DFT results

CdAs2O6 in P-31m; r2SCAN; computed Kane energy E$_{P}$ of the lowest direct interband transition: 0.73 eV
YRh2B2 in I4/mmm; r2SCAN; lowest plasma frequency ω$_{p}$ along any direction: 4.52 eV; maximum plasma frequency over all directions: 5.98 eV; RMS Fermi velocity v$_{F}$,rms: 7.30 10⁵ m/s; ρ$_{0λ}$: 14.6 10⁻¹⁶ Ω m²; resistivity times electron mean free path along the axis where the product is smallest: 11.0 10⁻¹⁶ Ω m²; resistivity–mean free path product along the least favorable axis: 17.5 10⁻¹⁶ Ω m²